Cd3Cl4HgTl4 (space group I-42m) was studied in DFT-LDA (remark: doubtful: it includes the strain energy of another functional's geometry), where its energy of mixing from HgTlCl and CdTlCl in the P4/nmm structure equals -6.971 meV/atom.